YAg9Bi2 [P-1], neutral Ag-on-Bi antisite, 36-atom cell
functional: vdW-DF2
near-Fermi-level density of states (DOS, window half-width ≈ 0.4 eV): 0.423 states/eV per atom

TaNb14Rh [P4/mmm], neutral Nb vacancy (site 3 of 5), 32-atom cell
functional: hybrid DFT (HSE06)
near-Fermi-level density of states (DOS, window half-width ≈ 0.4 eV): 0.877 states/eV per atom